Ce4Rh12Si [Im-3m] was studied in r2SCAN (remark: metallic, and in good metals electrons carry most of the heat), where its B/G ratio equals 5.05, its longitudinal wave velocity equals 4.64 km s⁻¹, its transverse wave speed cT equals 1.84 km s⁻¹, its Debye velocity equals 2.08 km s⁻¹, its T_Debye equals 243 K and its κL,min equals 0.71 W/mK. Nb5 Ta4 Zr1 [P4/mmm, #123] was studied in r2SCAN, where its interband part of Im ε(ω) at a photon energy of 3 eV equals 17 and its interband part of Im ε(ω) at a photon energy of 5 eV equals 18.